1. V2MoAl in P42/mmc: GGA-PBEsol formation energy -0.17 eV per atom
2. Fe-Pt-Ni compound FePt$_2$Ni in P4/mmm, no. 123, shear strain of +4.5% between the [110] and [001] directions: MACE-MPA-0 (machine-learned potential) energy relative to the unstrained cell 9.924 meV/atom, shear stress 5.137 GPa
3. PbCdSeTe in P3m1, no. 156: PET-OMAD-S (machine-learned potential) formation energy -0.30 eV per atom
4. barium calcium telluride (Ba$_2$CaTe$_3$) in P$\bar{3}$m1, no. 164: GGA-PBEsol volume 38.1 Å³ per atom
5. LiCd$_2$GaSe$_3$S in Cc, no. 9: HSE06 hybrid DFT energy relative to the Cm order with 67% unlike pairs 40.56 meV/atom
6. chromium molybdenum oxide (CrMoO$_6$) in P4/mmm, no. 123, 5 GPa: r2SCAN+rVV10 density of states within about 0.2 eV of the Fermi level 0.438 states/eV per atom
7. LaMnSbO$_6$ in P312, no. 149, +2% equibiaxial strain in (0001): PET-OMat-S (machine-learned potential) volume 13.8 Å³ per atom
8. InGaNSb in P3m1, no. 156: SevenNet-l3i5 (machine-learned potential) shear modulus (Hill average) 14.67 GPa, Young's modulus (Hill average) 40.45 GPa, elastic constant C11 71.39 GPa, elastic constant C12 47.61 GPa, elastic constant C13 40.76 GPa, elastic constant C33 101.7 GPa
9. C$_4$H$_8$Cl$_2$N$_8$Zn in P2$_1$/c, no. 14: HSE06+D3(BJ) calculated band gap 5.91 eV
10. SrPb$_2$SnTe$_3$S in Pm, no. 6: B3LYP calculated smallest direct gap 1.778 eV
11. indium tin oxide (InSnO$_3$) in P$\bar{3}$1m, no. 162, -2.4% biaxial (0001) strain at constant perpendicular cell length: r2SCAN+rVV10 energy relative to the unstrained cell 16.84 meV/atom, mean in-plane stress, positive in tension -6.517 GPa
12. yttrium scandium gallium nitride (YScGaN$_3$) in Imm2, no. 44: r2SCAN meta-GGA hole mass (harmonic mean over directions) 0.496 m_e
13. lead cadmium selenide (PbCdSe$_2$) in P3m1, no. 156, 6 GPa: r2SCAN meta-GGA hole mass (harmonic mean over directions) 0.758 m_e
14. Au-Ag-Cu-Bi compound Au$_3$Ag$_4$Cu$_2$Bi$_3$ in P3m1, no. 156: r2SCAN meta-GGA volume 20.8 Å³ per atom
15. Sc-Ti-Ru-In compound Sc$_5$TiRu$_8$In$_2$ in P2/m, no. 10: HSE06 hybrid DFT volume 15.9 Å³ per atom
16. Zn$_2$SnGeAsSb$_3$ in P1, no. 1, 0.5 GPa: GGA-PBEsol longest distance from Sb to its first shell of neighbours 2.812 Å, change in volume -0.917 %
17. delta-tungsten mononitride: optB88-vdW density of states within about 0.2 eV of the Fermi level 0.527 states/eV per atom, mean Fermi velocity 6.919 10⁵ m/s
18. Sc-V-Cu-Ga compound ScVCu$_4$Ga$_2$ in P4/mmm, no. 123: GGA-PBEsol (remark: not the ground state) volume 13.8 Å³ per atom
19. Ca2Ti2O5 in P4/mmm: vdW-DF3-opt2 lowest optical phonon at the zone centre (negative if imaginary) -120.1 cm⁻¹
20. TiSOCl$_6$ in P$\bar{1}$, no. 2, 2 GPa: PET-OMAD-S+D3(BJ) (machine-learned potential) volume 20.3 Å³ per atom
21. Mg-Ti-Rh compound Mg$_3$TiRh$_4$ in P4/mmm, no. 123, +1.2% axial strain in the [001] direction: GGA-PBEsol (remark: doubtful) energy relative to the unstrained cell 0.614 meV/atom
22. Ru-Co-Cu-Al compound RuCoCu$_2$Al$_6$ in P3m1, no. 156: HSE06 hybrid DFT lowest optical phonon at the zone centre (negative if imaginary) 99.82 cm⁻¹
23. InGa$_5$B$_2$N$_8$ in R3m, no. 160: GGA-PBEsol volume 10.5 Å³ per atom
24. iron nickel gallium germanide (Fe$_2$Ni$_{12}$GaGe) in I4/mmm, no. 139: PET-OMat-S (machine-learned potential) volume 11.2 Å³ per atom